First-principles data

compound & system & method & remark & 0 K thermochemical threshold energy [eV] \\
\hline
gas-phase dissociative ionization e⁻ + AlH2(nPr) → AlH(nPr) + H⁺ + 2 e⁻ & - & PBE0-D3(BJ)//ωB97X-D3(BJ) & not checked against measurements & 17.01 \\
the gas-phase dissociative electron attachment e⁻ + SiH3(SMe) → SiH2(SMe) + H⁻ & - & CCSD(T)//ωB97X-D3(BJ) & not checked against measurements & 3.08 \\
gas-phase reaction e + CF$_3$SO$_3$H → CF$_2$SO$_2$OH + F⁺ + 2e & parent molecule: trifluoromethanesulfonic acid & CCSD(T)//ωB97X-D3(BJ) & not checked against measurements & 22.57 \\
the gas-phase dissociative ionization e⁻ + SiH(NsBu2) → Si(NsBu2) + H⁺ + 2 e⁻ & - & r2SCAN-D4//ωB97X-D3(BJ) & not checked against measurements & 16.70 \\
the gas-phase dissociative electron attachment e⁻ + PClBr2 → PClBr + Br⁻ & - & CCSD(T)//ωB97X-D3(BJ) & not checked against measurements & -0.73 \\
gas-phase dissociative ionization e⁻ + SiH2(NHtBu) → SiH2⁺ + NHtBu + 2 e⁻ & - & CCSD(T)//ωB97X-D3(BJ) & not checked against measurements & 12.31 \\
SiFCl⁻ + Cl dissociation channel of electron attachment to an isolated SiFCl$_2$ molecule & - & ωB97M-V//ωB97X-D3(BJ) & not checked against measurements & 1.94 \\
YFCl⁻ + Cl dissociation channel of electron attachment to an isolated YFCl$_2$ molecule & - & CCSD(T)//ωB97X-D3(BJ) & not checked against measurements & 3.78 \\
gas-phase dissociative ionization e⁻ + Si(vinyl)F → SiF + C2H3⁺ + 2 e⁻ & - & CCSD(T)//ωB97X-D3(BJ) & not checked against measurements & 12.28 \\
the gas-phase dissociative electron attachment e⁻ + TaClBr → TaCl + Br⁻ & - & ωB97M-V//ωB97X-D3(BJ) & not checked against measurements; includes a large, rough spin-orbit shift; a ground state's spin is unsure & 0.93 \\
gas-phase dissociative ionization e⁻ + 4-MeC6H4NH2 → C7H8N⁺ (SMILES Cc1ccc([NH])cc1) + H + 2 e⁻ & parent molecule: 4-methylaniline & CCSD(T)//ωB97X-D3(BJ) & - & 11.40 \\
GeH$_2$⁻ + F dissociation channel of electron attachment to an isolated GeH$_2$F molecule & - & B2GP-PLYP-D3(BJ)//ωB97X-D3(BJ) & not checked against measurements & 3.21 \\
the gas-phase dissociative ionization e⁻ + GeH3(OMe) → GeH3 + OCH3⁺ (rearranged) + 2 e⁻ & - & B2GP-PLYP-D3(BJ)//ωB97X-D3(BJ) & not checked against measurements & 10.92 \\
the gas-phase dissociative ionization e⁻ + RuO2Cl2 → RuOCl2⁺ + O + 2 e⁻ & - & CCSD(T)//ωB97X-D3(BJ) & not checked against measurements; some of this molecule's thresholds have a large triples correction & 13.69 \\
gas-phase dissociative ionization e⁻ + SnH3(SMe) → SnH2(SMe)⁺ + H + 2 e⁻ & - & r2SCAN-D4//ωB97X-D3(BJ) & not checked against measurements & 10.03 \\
the gas-phase ion-pair formation e⁻ + InHMe → InMe⁺ + H⁻ + e⁻ & - & PBE0-D3(BJ)//ωB97X-D3(BJ) & not checked against measurements & 8.08 \\